Computed values

| Compound | System | Functional | Remark | Result |
|---|---|---|---|---|
| NH adsorbate on the N/Ti-terminated TiN(100) facet | - | rev-vdW-DF2 | - | shortest N–Ti bond length between adsorbate and surface 1.72 Å; length of the N–H bond in the adsorbed state 1.02 Å |
| pyrrole adsorbed on bare C54-TiSi2(001) | coverage 0.64 per nm², intact | rev-vdW-DF2 | the thin slab distorts; the surface is metastable, as it has a lower form | shortest bond from adsorbate N to surface Ti 2.25 Å |